{"compound": "Hg7SeSTe5", "space_group": "Cm", "method": "HSE03", "remark": "doubtful: it includes the strain energy of another functional's geometry", "Hg7S2Te5–Hg7Se2Te5 mixing energy (Cm endmembers as reference) [meV atom⁻¹]": 0.164}